| crystal | space group | system | functional | remark | result |
|---|---|---|---|---|---|
| Ta2Co3Cu3 | No. 8 | - | DFT-r2SCAN | doubtful: it includes the strain energy of another functional's geometry | formation energy per atom 0.05 eV/atom |
| Sc3AuAl2(110) surface | No. 123 | t_film = 9.6 Å | DFT-PBEsol | - | γ_surf 1.42 J m⁻² |
| β-SrCN2 | - | arsenic-on-nitrogen substitution, on 1 of 16 sublattice sites | DFT-r2SCAN | - | ΔE_sub 2.83 eV |
| Ba2Pd6SiAs | No. 166 | - | DFT-PBEsol | - | mean density of states in a window of roughly ±0.4 eV centred on EF 0.362 states/eV per atom |
| TiNiAl2 | P3m1 | neutral O interstitial, 36-atom cell | r2SCAN-L | - | mean density of states in a window of roughly ±0.4 eV centred on EF 0.654 states/eV per atom |
| PbSnSe2(100) surface | No. 129 | t_film = 8.7 Å | rev-vdW-DF2 | - | E_vac − E_CBM 3.79 eV |
| Be2Zr(10-11) surface | No. 191 | t_film = 9.2 Å | DFT-HSE06 | doubtful: the cells may differ in a second way, such as a distortion that only some of them made, so their differences needn't come from the stated change | workfunction 3.58 eV |
| CsBr | - | (10-10) film, about 13 Å thick, with Rb for the outermost Cs | DFT-HSE06 | - | E_vac − E_CBM 0.89 eV |
| wurtzite-derived BeSiN2 | - | nickel-on-silicon substitution, on 1 of 8 sublattice sites | DFT-r2SCAN | doubtful: the cell isn't fully relaxed | net magnetic moment of the simulation cell (spin only) 2 Bohr magnetons; maximum local spin moment 1.196 Bohr magnetons |
| PtZn8 | No. 139 | - | DFT-r2SCAN | - | unit-cell parameter a 8.162 Å; lattice parameter c 3.778 Å; crystal density 9.475 g cm⁻³; average nearest-neighbour interatomic distance 2.692 Å; mean Zn–neighbor distance (12 nearest neighbors) 2.704 Å |
| Sr2CaAu(010) surface | No. 62 | t_film = 10.3 Å | PET-OMAD-S (machine-learned potential) | - | γ_surf 0.32 J m⁻² |
| TaMoN2 | P-6m2 | - | DFT-PBEsol | - | mean density of states in a window of roughly ±0.2 eV centred on EF 0.367 states/eV per atom; isotropic shear modulus μ (Hill approximation) 239.1 GPa; Young's modulus (Voigt–Reuss–Hill average) 588.6 GPa; C11 596.9 GPa; C12 230.0 GPa; C13 205.6 GPa |